Calculated properties

We ran r2SCAN meta-GGA on Cd8Dy [I4/mmm] and found that its calculated density is 8.85 g cm⁻³, its decomposition energy ΔEd (compound minus competing phases) is 25 meV per atom and its total density of states (TDOS) at EF is 0.31 per eV per atom. When Ni21Sn2P6 [Fm-3m] is calculated with r2SCAN meta-GGA, the calculated density is 8.25 g cm⁻³, the decomposition energy ΔEd (compound minus competing phases) is 6 meV per atom, the cohesive energy (E_coh) is 4.70 eV per atom and the total density of states (TDOS) at EF is 0.23 per eV per atom. As measured, it has a density of 7.996 g/cm³ (C6Cr23 type, single crystal, X-ray density). When Cu2GeSe3TeZn [Cm] is calculated with r2SCAN+rVV10, the calculated density is 5.75 g cm⁻³, the decomposition energy ΔEd (compound minus competing phases) is 29 meV per atom and the cohesive energy (E_coh) is 3.43 eV per atom. We ran HSE06+D3 on Cu3Se4Si [I-42m] and found that its calculated density is 5.59 g cm⁻³. We ran r2SCAN meta-GGA on Zr2PtAl3 [P63/mmc] and found that its calculated density is 7.38 g cm⁻³, its decomposition energy ΔEd (compound minus competing phases) is -20 meV per atom, its cohesive energy (E_coh) is 5.53 eV per atom and its total density of states (TDOS) at EF is 0.56 per eV per atom. When Cd2DyPd [Cmcm] is calculated with r2SCAN meta-GGA, the calculated density is 9.60 g cm⁻³, the decomposition energy ΔEd (compound minus competing phases) is -28 meV per atom and the total density of states (TDOS) at EF is 0.39 per eV per atom. When K2CuSb [Cmcm] is calculated with r2SCAN meta-GGA, the calculated density is 3.37 g cm⁻³, the decomposition energy ΔEd (compound minus competing phases) is 15 meV per atom and the cohesive energy (E_coh) is 2.45 eV per atom. When Hf6Mo11O48Os [Cm] is calculated with r2SCAN+rVV10, the calculated density is 5.18 g cm⁻³, the decomposition energy ΔEd (compound minus competing phases) is 38 meV per atom and the cohesive energy (E_coh) is 6.29 eV per atom. When Cu2S5Sr2Zr [C2/m] is calculated with r2SCAN meta-GGA, the calculated density is 4.45 g cm⁻³, the decomposition energy ΔEd (compound minus competing phases) is -40 meV per atom and the cohesive energy (E_coh) is 4.82 eV per atom. When ordered Sc1.5Al0.5N [P63/mmc] is calculated with r2SCAN+rVV10, the calculated density is 3.64 g cm⁻³, the decomposition energy ΔEd (compound minus competing phases) is 60 meV per atom, the cohesive energy (E_coh) is 5.95 eV per atom and the total density of states (TDOS) at EF is 0.35 per eV per atom. When CuSb3Zr2 [P-4m2] is calculated with r2SCAN+rVV10, the calculated density is 7.72 g cm⁻³, the decomposition energy ΔEd (compound minus competing phases) is 69 meV per atom, the cohesive energy (E_coh) is 4.63 eV per atom and the total density of states (TDOS) at EF is 0.46 per eV per atom. When CrB-type GaLa is calculated with r2SCAN meta-GGA, the calculated density is 6.18 g cm⁻³, the decomposition energy ΔEd (compound minus competing phases) is -13 meV per atom, the cohesive energy (E_coh) is 4.08 eV per atom and the total density of states (TDOS) at EF is 0.65 per eV per atom. We ran r2SCAN meta-GGA on LaPdSb2 [P4/nmm] and found that its calculated density is 7.79 g cm⁻³, its decomposition energy ΔEd (compound minus competing phases) is 14 meV per atom, its cohesive energy (E_coh) is 4.26 eV per atom and its total density of states (TDOS) at EF is 0.72 per eV per atom. We ran r2SCAN meta-GGA on cuprite-type Ag2O and found that its calculated density is 7.15 g cm⁻³, its decomposition energy ΔEd (compound minus competing phases) is -12 meV per atom and its cohesive energy (E_coh) is 3.00 eV per atom. When it is measured, the density is 7.14 g/cm³ (298 K) and the cohesive energy is 2.92 eV per atom (heats of formation). When Cd11TaTe16Zn4 [Cm] is calculated with r2SCAN+rVV10, the calculated density is 5.89 g cm⁻³, the decomposition energy ΔEd (compound minus competing phases) is 102 meV per atom and the cohesive energy (E_coh) is 2.59 eV per atom. We ran DFT (PBEsol) on In15MnS16Te8 [Cm] and found that its calculated density is 4.48 g cm⁻³ and its decomposition energy ΔEd (compound minus competing phases) is 65 meV per atom. When CaEuN2 [C2/m] is calculated with r2SCAN+rVV10, the calculated density is 5.55 g cm⁻³, the decomposition energy ΔEd (compound minus competing phases) is 30 meV per atom, the cohesive energy (E_coh) is 4.57 eV per atom and the total density of states (TDOS) at EF is 0.57 per eV per atom. When FeMnPd6 [P4/mmm] is calculated with r2SCAN meta-GGA, the calculated density is 10.66 g cm⁻³, the decomposition energy ΔEd (compound minus competing phases) is 0 meV per atom, the cohesive energy (E_coh) is 4.33 eV per atom and the total density of states (TDOS) at EF is 0.65 per eV per atom. We ran r2SCAN meta-GGA on Sc5Si2Bi2 [Cmce] and found that its calculated density is 5.79 g cm⁻³, its decomposition energy ΔEd (compound minus competing phases) is -15 meV per atom, its cohesive energy (E_coh) is 4.63 eV per atom and its total density of states (TDOS) at EF is 0.57 per eV per atom. When BiCu5Y12 [Immm] is calculated with r2SCAN meta-GGA, the calculated density is 5.59 g cm⁻³, the decomposition energy ΔEd (compound minus competing phases) is 21 meV per atom, the cohesive energy (E_coh) is 4.20 eV per atom and the total density of states (TDOS) at EF is 0.79 per eV per atom. When Ag4La2Pd3 [Cmcm] (spin polarisation off) is calculated with r2SCAN meta-GGA, the calculated density is 9.50 g cm⁻³, the cohesive energy (E_coh) is 4.01 eV per atom and the total density of states (TDOS) at EF is 0.519 per eV per atom. We ran r2SCAN+rVV10 on G-phase Al16Co7Hf6 and found that its calculated density is 7.55 g cm⁻³, its decomposition energy ΔEd (compound minus competing phases) is -8 meV per atom, its cohesive energy (E_coh) is 5.19 eV per atom and its total density of states (TDOS) at EF is 0.56 per eV per atom. We ran r2SCAN meta-GGA on Sr3SiO5 [P4/ncc] and found that its calculated density is 4.72 g cm⁻³, its decomposition energy ΔEd (compound minus competing phases) is 6 meV per atom and its cohesive energy (E_coh) is 5.91 eV per atom. We ran r2SCAN+rVV10 on SeTe2Zn3 [Cc] and found that its calculated density is 5.61 g cm⁻³, its decomposition energy ΔEd (compound minus competing phases) is 13 meV per atom and its cohesive energy (E_coh) is 2.73 eV per atom. When cubic BaTiO3 [Pm-3m] is calculated with r2SCAN+U+rVV10, the calculated density is 6.12 g cm⁻³. Measurements on BaTiO3 (Pm-3m) find a density of 6 g/cm³ (cubic perovskite, approximate). We ran r2SCANh on N27Sc18Y8Zn [P3m1] and found that its calculated density is 4.92 g cm⁻³ and its decomposition energy ΔEd (compound minus competing phases) is 84 meV per atom. We ran r2SCAN meta-GGA on ordered Hf0.25Ti0.75N [Cmmm] and found that its calculated density is 7.80 g cm⁻³, its decomposition energy ΔEd (compound minus competing phases) is 31 meV per atom, its cohesive energy (E_coh) is 6.85 eV per atom and its total density of states (TDOS) at EF is 0.41 per eV per atom. When cubic O3Sc2 [Ia-3] is calculated with r2SCAN meta-GGA, the calculated density is 3.85 g cm⁻³, the decomposition energy ΔEd (compound minus competing phases) is -898 meV per atom and the cohesive energy (E_coh) is 7.17 eV per atom. When it is measured, the density is 3.864 g/cm³ (body-centred cubic) and the cohesive energy is 7.07 eV per atom (heats of formation). We ran r2SCAN meta-GGA on τ-B6Ni21Sn2 and found that its calculated density is 8.84 g cm⁻³, its decomposition energy ΔEd (compound minus competing phases) is -25 meV per atom, its cohesive energy (E_coh) is 5.11 eV per atom and its total density of states (TDOS) at EF is 0.55 per eV per atom. When Ge6KRh4 [I-42m] is calculated with r2SCAN meta-GGA, the calculated density is 7.51 g cm⁻³, the decomposition energy ΔEd (compound minus competing phases) is 87 meV per atom, the cohesive energy (E_coh) is 4.54 eV per atom and the total density of states (TDOS) at EF is 0.21 per eV per atom. We ran r2SCAN meta-GGA on Y3VCo8 [R3m] and found that its calculated density is 7.30 g cm⁻³, its decomposition energy ΔEd (compound minus competing phases) is 85 meV per atom, its cohesive energy (E_coh) is 4.63 eV per atom and its total density of states (TDOS) at EF is 0.91 per eV per atom. When BaNdO6SbSr [F-43m] is calculated with r2SCAN meta-GGA, the calculated density is 6.24 g cm⁻³ and the decomposition energy ΔEd (compound minus competing phases) is 48 meV per atom.